{"compound": "Hg₂CoHf₃Y₃", "space_group": "Amm2", "system": "under uniaxial strain of -2.4% in the [010] direction", "method": "GGA-PBEsol", "average volume per atom [Å3/atom]": 22.5}
{"compound": "MoCrSb4", "space_group": "P2", "method": "GGA-PBE", "average volume per atom [Å3/atom]": 23.7}